DFT results

yttrium selenate (#167)
functional: r2SCAN meta-GGA
electron density of states mass: 0.70 m_e
effective density of conduction states at 300 K: 1.5e+19 per cm³
distance to the next conduction band: 0.26 eV
hole mass: 11 m_e
hole density of states mass: 9.2 m_e
effective density of valence states at 300 K: 7e+20 per cm³

AgBiNiF6 (#163)
functional: r2SCAN+U
electron density of states mass: 1.5 m_e
effective density of conduction states at 300 K: 4.8e+19 per cm³
distance to the next conduction band of its spin: 0.39 eV
hole mass: 39 m_e
hole density of states mass: 31 m_e
effective density of valence states at 300 K: 4.4e+21 per cm³

RbNa3Cu2P2 (#6)
functional: r2SCAN meta-GGA
electron density of states mass: 0.34 m_e
effective density of conduction states at 300 K: 4.9e+18 per cm³
distance to the next conduction band: 0.99 eV
hole mass: 1.2 m_e
hole density of states mass: 1.7 m_e
effective density of valence states at 300 K: 5.7e+19 per cm³

CsCdMnCl5 (#15)
functional: r2SCAN+U+rVV10
electron density of states mass: 0.60 m_e
effective density of conduction states at 300 K: 1.2e+19 per cm³
distance to the next conduction band of its spin: 0.45 eV
hole mass: 3.3 m_e
hole density of states mass: 3.9 m_e
effective density of valence states at 300 K: 1.9e+20 per cm³

cobalt metaborate (#15)
functional: r2SCAN+U
electron density of states mass: 17 m_e
effective density of conduction states at 300 K: 1.7e+21 per cm³
distance to the next conduction band of its spin: 0.17 eV
hole mass: 8.4 m_e
hole density of states mass: 7.4 m_e
effective density of valence states at 300 K: 5.1e+20 per cm³

KLuFeO3 (#63)
functional: r2SCAN+U
electron density of states mass: 0.63 m_e
effective density of conduction states at 300 K: 1.2e+19 per cm³
distance to the next conduction band of its spin: 0.66 eV
hole mass: 19 m_e
hole density of states mass: 23 m_e
effective density of valence states at 300 K: 2.7e+21 per cm³

C4H2Cl2O3 (P-1)
functional: r2SCAN+rVV10
electron density of states mass: 5.3 m_e
effective density of conduction states at 300 K: 3.1e+20 per cm³
distance to the next conduction band: 0.02 eV
hole mass: 4.8 m_e
hole density of states mass: 6.5 m_e
effective density of valence states at 300 K: 4.1e+20 per cm³

Ca3Mo2O7 (#9)
functional: r2SCAN+U
electron density of states mass: 9.8 m_e
effective density of conduction states at 300 K: 7.7e+20 per cm³
distance to the next conduction band of its spin: 0.02 eV
hole mass: 3.9 m_e
hole density of states mass: 5.1 m_e
effective density of valence states at 300 K: 2.9e+20 per cm³

C10H11Cl4GaN2 (Cmc21)
functional: r2SCAN+rVV10
electron density of states mass: 13 m_e
effective density of conduction states at 300 K: 1.2e+21 per cm³
distance to the next conduction band: 0.00 eV
hole mass: 2.7 m_e
hole density of states mass: 2.8 m_e
effective density of valence states at 300 K: 1.2e+20 per cm³

RaBrF (#129)
functional: r2SCAN+rVV10
electron density of states mass: 0.60 m_e
effective density of conduction states at 300 K: 1.2e+19 per cm³
distance to the next conduction band: 0.02 eV
hole mass: 3.0 m_e
hole density of states mass: 6.1 m_e
effective density of valence states at 300 K: 3.8e+20 per cm³

C15H22AlNO (#2)
functional: r2SCAN+rVV10
electron density of states mass: 3.2 m_e
effective density of conduction states at 300 K: 1.4e+20 per cm³
distance to the next conduction band: 0.37 eV
hole mass: 8.9 m_e
hole density of states mass: 8.2 m_e
effective density of valence states at 300 K: 5.9e+20 per cm³

zircon scandium vanadate
functional: r2SCAN meta-GGA
electron density of states mass: 1.1 m_e
effective density of conduction states at 300 K: 3.1e+19 per cm³
distance to the next conduction band: 0.74 eV
hole mass: 3.6 m_e
hole density of states mass: 4.2 m_e
effective density of valence states at 300 K: 2.2e+20 per cm³

LaYCrN4 (#11)
functional: r2SCAN meta-GGA
electron density of states mass: 3.1 m_e
effective density of conduction states at 300 K: 1.4e+20 per cm³
distance to the next conduction band: 0.40 eV
hole mass: 1.6 m_e
hole density of states mass: 2.9 m_e
effective density of valence states at 300 K: 1.3e+20 per cm³

RbSbSiS4 (P21/m)
functional: r2SCAN+rVV10
electron density of states mass: 0.86 m_e
effective density of conduction states at 300 K: 2e+19 per cm³
distance to the next conduction band: 0.43 eV
hole mass: 2.0 m_e
hole density of states mass: 3.6 m_e
effective density of valence states at 300 K: 1.7e+20 per cm³

C14H12O2Se (C2/c)
functional: r2SCAN+rVV10
electron density of states mass: 6.7 m_e
effective density of conduction states at 300 K: 4.4e+20 per cm³
distance to the next conduction band: 0.02 eV
hole mass: 6.6 m_e
hole density of states mass: 7.7 m_e
effective density of valence states at 300 K: 5.3e+20 per cm³

CaCdSnO4 (Imma)
functional: r2SCAN meta-GGA
electron density of states mass: 0.34 m_e
effective density of conduction states at 300 K: 5e+18 per cm³
distance to the next conduction band: 3.06 eV
hole mass: 2.4 m_e
hole density of states mass: 4.6 m_e
effective density of valence states at 300 K: 2.4e+20 per cm³

C12H12BBrCdN8 (#85)
functional: r2SCAN+rVV10
electron density of states mass: 2.5 m_e
effective density of conduction states at 300 K: 9.7e+19 per cm³
distance to the next conduction band: 0.03 eV
hole mass: 7.1 m_e
hole density of states mass: 11 m_e
effective density of valence states at 300 K: 9.5e+20 per cm³

lithium tartrate (#14)
functional: r2SCAN+rVV10
electron density of states mass: 5.8 m_e
effective density of conduction states at 300 K: 3.5e+20 per cm³
distance to the next conduction band: 0.00 eV
hole mass: 7.6 m_e
hole density of states mass: 7.0 m_e
effective density of valence states at 300 K: 4.7e+20 per cm³

Lu2Sn2O7 (Fd-3m)
functional: r2SCAN meta-GGA
electron density of states mass: 0.34 m_e
effective density of conduction states at 300 K: 4.9e+18 per cm³
distance to the next conduction band: 1.97 eV
hole mass: 1.9 m_e
hole density of states mass: 4.8 m_e
effective density of valence states at 300 K: 2.6e+20 per cm³

RbAcSnS4 (#11)
functional: r2SCAN+rVV10
electron density of states mass: 0.99 m_e
effective density of conduction states at 300 K: 2.5e+19 per cm³
distance to the next conduction band: 0.10 eV
hole mass: 0.75 m_e
hole density of states mass: 2.0 m_e
effective density of valence states at 300 K: 6.9e+19 per cm³

LiSiB (#216)
functional: r2SCAN meta-GGA
electron density of states mass: 0.71 m_e
effective density of conduction states at 300 K: 1.5e+19 per cm³
distance to the next conduction band: 2.30 eV
hole mass: 0.29 m_e
hole density of states mass: 1.2 m_e
effective density of valence states at 300 K: 3.4e+19 per cm³

RaSi(PO4)2 (#12)
functional: r2SCAN meta-GGA
electron density of states mass: 0.48 m_e
effective density of conduction states at 300 K: 8.4e+18 per cm³
distance to the next conduction band: 1.86 eV
hole mass: 2.4 m_e
hole density of states mass: 3.7 m_e
effective density of valence states at 300 K: 1.8e+20 per cm³

silica (#14)
functional: r2SCAN meta-GGA
electron density of states mass: 0.55 m_e
effective density of conduction states at 300 K: 1e+19 per cm³
distance to the next conduction band: 1.91 eV
hole mass: 14 m_e
hole density of states mass: 21 m_e
effective density of valence states at 300 K: 2.4e+21 per cm³

C28H20N2 (#2)
functional: r2SCAN+rVV10
electron density of states mass: 3.8 m_e
effective density of conduction states at 300 K: 1.9e+20 per cm³
distance to the next conduction band: 0.68 eV
hole mass: 7.3 m_e
hole density of states mass: 9.0 m_e
effective density of valence states at 300 K: 6.7e+20 per cm³

C7H10NO6P (#2)
functional: r2SCAN+rVV10
electron density of states mass: 3.9 m_e
effective density of conduction states at 300 K: 1.9e+20 per cm³
distance to the next conduction band: 0.06 eV
hole mass: 6.3 m_e
hole density of states mass: 9.3 m_e
effective density of valence states at 300 K: 7.1e+20 per cm³

C8H7Br3N2O3 (P-1)
functional: r2SCAN+rVV10
electron density of states mass: 5.8 m_e
effective density of conduction states at 300 K: 3.5e+20 per cm³
distance to the next conduction band: 0.00 eV
hole mass: 5.7 m_e
hole density of states mass: 4.5 m_e
effective density of valence states at 300 K: 2.4e+20 per cm³

C16H16Cl2N4O6 (P-1)
functional: r2SCAN+rVV10
electron density of states mass: 4.5 m_e
effective density of conduction states at 300 K: 2.4e+20 per cm³
distance to the next conduction band: 0.21 eV
hole mass: 4.6 m_e
hole density of states mass: 5.6 m_e
effective density of valence states at 300 K: 3.3e+20 per cm³

GeO2 (C2)
functional: r2SCAN meta-GGA
electron density of states mass: 0.49 m_e
effective density of conduction states at 300 K: 8.5e+18 per cm³
distance to the next conduction band: 1.68 eV
hole mass: 5.6 m_e
hole density of states mass: 6.7 m_e
effective density of valence states at 300 K: 4.3e+20 per cm³

monoclinic lithium hexafluorovanadate(III)
functional: r2SCAN+U
electron density of states mass: 25 m_e
effective density of conduction states at 300 K: 3.1e+21 per cm³
distance to the next conduction band of its spin: 0.00 eV
distance to the conduction bottom of the other spin: 1.25 eV
hole density of states mass: 16 m_e
effective density of valence states at 300 K: 1.7e+21 per cm³

C8H20N6O4S2 (#2)
functional: r2SCAN+rVV10
electron density of states mass: 6.0 m_e
effective density of conduction states at 300 K: 3.7e+20 per cm³
distance to the next conduction band: 1.72 eV
hole mass: 9.3 m_e
hole density of states mass: 11 m_e
effective density of valence states at 300 K: 9.2e+20 per cm³

Na3PuI6 (C2)
functional: r2SCAN+rVV10
electron density of states mass: 23 m_e
effective density of conduction states at 300 K: 2.8e+21 per cm³
distance to the next conduction band of its spin: 0.01 eV
hole density of states mass: 21 m_e
effective density of valence states at 300 K: 2.5e+21 per cm³
distance to the next valence band of its spin: 0.21 eV

Li4Y3AsS8 (R-3m)
functional: r2SCAN meta-GGA
electron density of states mass: 1.3 m_e
effective density of conduction states at 300 K: 3.8e+19 per cm³
distance to the next conduction band: 0.49 eV
hole mass: 0.70 m_e
hole density of states mass: 2.1 m_e
effective density of valence states at 300 K: 7.8e+19 per cm³